Computed values

At the r²SCAN+rVV10 level, a neutral tellurium-site vacancy in AlGeTe (R-3m) (in the tellurium-rich limit) shows a formation energy of 3.16 eV.
According to r2SCAN, a neutral O vacancy in Li2Mg30Zn8O39 (P-4m2) (O-rich) has a formation energy of 5.38 eV.
According to r2SCAN, a neutral oxygen-site vacancy in NbO(AsO$_{4}$) (P4/n) (in the oxygen-rich limit) has a formation energy of 2.51 eV.
At the r2SCAN level, a neutral oxygen-site vacancy in normal spinel magnesium orthostannate (in the oxygen-rich limit) shows a formation energy of 3.98 eV.
According to r2SCAN, a neutral nitrogen-site vacancy in HgScHf$_{2}$N$_{2}$ (P6$_{3}$/mmc) (in the nitrogen-rich limit) has a formation energy of 4.63 eV.
According to r2SCAN, a neutral platinum-site vacancy in half-Heusler ScPtSb (in the platinum-rich limit) has a formation energy of 2.40 eV.
At the r²SCAN+rVV10 level, a neutral selenium-site vacancy in Ba$_{2}$PtSe (P6$_{3}$/mmc) (in the selenium-rich limit) shows a formation energy of 4.21 eV.
According to r²SCAN+rVV10, a neutral silver-site vacancy in AgPt$_{2}$IrSe$_{6}$ (P-31m) (in the silver-rich limit) has a formation energy of -0.19 eV.